Computed values

At the harmonic transition-state theory on rev-vdW-DF2 level, CoH(PF₃)₄* → Co(PF₃)₄* + H* on Co-precovered, Si-terminated CoSi₂(111) (6.1 Co/nm²) (in-plane cell area 1.49 nm²) (remark: this method missed its lab check on clean surfaces' barriers; the barrier may be far too high, as the path may not begin at the reactant's lowest pose; the program warned about an electronic state; only an estimate, as no saddle converged; may be too fast, as any rise to the separated fragments isn't counted) shows a common logarithm of the reaction probability per molecule striking the surface from the gas at 300 °C of -0.3.